Simulation summary

Formula  Symmetry  System  Functional  Result
AlAgSc  #187  Al 2p3/2  HSE  binding energy from the Fermi level 72.14 eV
NaCl-type stannous telluride  -  Sn 3d, reference: white tin, in space group 141  r²SCAN  binding energy from the Fermi level 486.00 eV; binding energy shift 1.10 eV; initial state part of the shift 0.72 eV; screening part of the shift 0.38 eV
Ti3Si  #86  Si 2p, reference: silicon, in space group 227  r²SCAN  binding energy from the Fermi level 97.66 eV; binding energy shift -1.13 eV; initial state part of the shift -0.86 eV; screening part of the shift -0.28 eV
L12-ordered IrMn3  -  Ir 4f, reference: iridium, in space group 225  r²SCAN  binding energy from the Fermi level 60.02 eV; binding energy shift -0.78 eV; initial state part of the shift -0.98 eV; screening part of the shift 0.20 eV
TiAlN2  #123  Al 2p3/2  HSE  binding energy from the Fermi level 75.49 eV
inverse perovskite InTi3N  -  In 3d, reference: indium, in space group 139  r²SCAN  binding energy from the Fermi level 443.72 eV; binding energy shift -0.18 eV; initial state part of the shift -0.17 eV; screening part of the shift -0.01 eV
Mg2Au  Pnma  Au 4f core level, reference: gold, in space group 225  r²SCAN  binding energy from the Fermi level 84.92 eV; binding energy shift 0.92 eV; initial state part of the shift 0.85 eV; screening part of the shift 0.07 eV
CrB-type YGe  -  Ge 3d5/2  HSE  binding energy from the Fermi level 28.45 eV
TlCe3  #221  Tl 4f, reference: thallium, in space group 194  r²SCAN  binding energy from the Fermi level 117.02 eV; binding energy shift -0.78 eV; initial state part of the shift -0.57 eV; screening part of the shift -0.22 eV
Ir2Al9  P21/c  Ir 4f7/2 core level  HSE  binding energy from the Fermi level 60.04 eV
ReNbSi  #189  Nb 3d, reference: niobium, in space group 229  r²SCAN  binding energy from the Fermi level 203.68 eV; binding energy shift 1.38 eV; initial state part of the shift 1.48 eV; screening part of the shift -0.10 eV
Ir3Si  #140  Ir 4f, reference: iridium, in space group 225  r²SCAN  binding energy from the Fermi level 60.39 eV; binding energy shift -0.41 eV; initial state part of the shift -0.51 eV; screening part of the shift 0.10 eV
RuCo3  #187  Ru 3d, reference: ruthenium, in space group 194  r²SCAN  binding energy from the Fermi level 279.74 eV; binding energy shift -0.26 eV; initial state part of the shift -0.24 eV; screening part of the shift -0.02 eV
PtIrY2Si4  #38  Ir 4f, reference: iridium, in space group 225  r²SCAN  binding energy from the Fermi level 60.35 eV; binding energy shift -0.45 eV; initial state part of the shift -0.91 eV; screening part of the shift 0.46 eV
ThCr2Si2-type Co2BaAs2  -  Ba 3d, reference: barium, in space group 229  r²SCAN  binding energy from the Fermi level 779.96 eV; binding energy shift -0.54 eV; initial state part of the shift -0.91 eV; screening part of the shift 0.37 eV
Ga16Ir7Ti6  #225  Ti 2p, reference: titanium, in space group 194  r²SCAN  binding energy from the Fermi level 453.99 eV; binding energy shift 0.19 eV; initial state part of the shift 0.30 eV; screening part of the shift -0.11 eV